When LaInBr4 (R-3m) is calculated with r2SCAN + spin-orbit coupling, the SOC-induced valence-band spin splitting is 0.00 meV, the VB spin-splitting coefficient α is 0.00 eV Å, the conduction band spin-splitting energy is 0.00 meV and the linear spin-splitting coefficient of the conduction band is 0.00 eV Å.

When Ca2ZrTiO6 (P21/c) is calculated with r2SCAN + spin-orbit coupling, the SOC-induced valence-band spin splitting is 0.00 meV, the VB spin-splitting coefficient α is 0.00 eV Å, the conduction band spin-splitting energy is 0.00 meV and the linear spin-splitting coefficient of the conduction band is 0.00 eV Å.

We ran r2SCAN + spin-orbit coupling on GaO (Imm2) and found that its SOC-induced valence-band spin splitting is 1 meV and its conduction band spin-splitting energy is 0.00 meV.

When Ca3(BO3)2 (P-1) is calculated with r2SCAN + spin-orbit coupling, the SOC-induced valence-band spin splitting is 0.00 meV, the VB spin-splitting coefficient α is 0.00 eV Å, the conduction band spin-splitting energy is 0.00 meV and the linear spin-splitting coefficient of the conduction band is 0.00 eV Å.

When YPTe (Pnma) is calculated with r2SCAN + spin-orbit coupling, the SOC-induced valence-band spin splitting is 0.00 meV, the VB spin-splitting coefficient α is 0.00 eV Å, the conduction band spin-splitting energy is 0.00 meV and the linear spin-splitting coefficient of the conduction band is 0.00 eV Å.

We ran r2SCAN + spin-orbit coupling on CsTlSc2Br8 (R-3) and found that its SOC-induced valence-band spin splitting is 0.00 meV, its VB spin-splitting coefficient α is 0.00 eV Å, its conduction band spin-splitting energy is 0.00 meV and its linear spin-splitting coefficient of the conduction band is 0.00 eV Å.

When K2NHS2O7 (P21/c) is calculated with r2SCAN + spin-orbit coupling, the SOC-induced valence-band spin splitting is 0.00 meV, the VB spin-splitting coefficient α is 0.00 eV Å, the conduction band spin-splitting energy is 0.00 meV and the linear spin-splitting coefficient of the conduction band is 0.00 eV Å.

When Ba2ZrSe4 (I4/mmm) is calculated with r2SCAN + spin-orbit coupling, the SOC-induced valence-band spin splitting is 0.00 meV, the VB spin-splitting coefficient α is 0.00 eV Å, the conduction band spin-splitting energy is 0.00 meV and the linear spin-splitting coefficient of the conduction band is 0.00 eV Å.

When LiLaPdSn (F-43m) is calculated with r2SCAN + spin-orbit coupling, the SOC-induced valence-band spin splitting is 20 meV and the conduction band spin-splitting energy is 0.00 meV.

When Li2CaSnS4 (I-42m) is calculated with r2SCAN + spin-orbit coupling, the SOC-induced valence-band spin splitting is 0.00 meV and the conduction band spin-splitting energy is 0.00 meV.

We ran r2SCAN + spin-orbit coupling on C16H20Br4CdN6O8 (P-1) and found that its SOC-induced valence-band spin splitting is 0.00 meV, its VB spin-splitting coefficient α is 0.00 eV Å, its conduction band spin-splitting energy is 0.00 meV and its linear spin-splitting coefficient of the conduction band is 0.00 eV Å.

When C4H20I8N2O4Sb2 (P21/c) is calculated with r2SCAN + spin-orbit coupling, the SOC-induced valence-band spin splitting is 0.00 meV, the VB spin-splitting coefficient α is 0.00 eV Å, the conduction band spin-splitting energy is 0.00 meV and the linear spin-splitting coefficient of the conduction band is 0.00 eV Å.

We ran r2SCAN + spin-orbit coupling on FrGaH3 (C2/m) and found that its SOC-induced valence-band spin splitting is 0.00 meV, its VB spin-splitting coefficient α is 0.00 eV Å, its conduction band spin-splitting energy is 0.00 meV and its linear spin-splitting coefficient of the conduction band is 0.00 eV Å.

We ran r2SCAN + spin-orbit coupling on Cs2KLiTe2 (Ibam) and found that its SOC-induced valence-band spin splitting is 0.00 meV, its VB spin-splitting coefficient α is 0.00 eV Å, its conduction band spin-splitting energy is 0.00 meV and its linear spin-splitting coefficient of the conduction band is 0.00 eV Å.

We ran r2SCAN + spin-orbit coupling on BiScCl6 (C2) and found that its SOC-induced valence-band spin splitting is 20 meV and its conduction band spin-splitting energy is 140 meV.

We ran r2SCAN + spin-orbit coupling on Li8Sb2S (Immm) and found that its SOC-induced valence-band spin splitting is 0.00 meV, its VB spin-splitting coefficient α is 0.00 eV Å, its conduction band spin-splitting energy is 0.00 meV and its linear spin-splitting coefficient of the conduction band is 0.00 eV Å.